Calculated properties

According to an optimally tuned hybrid with spin-orbit coupling, Al31Ge16SbS16 in P2, No. 3 has a computed bandgap of 1.38 eV.
According to HSE, Ca7SnN6 in Ibam, No. 72 has a computed bandgap of 2.12 eV.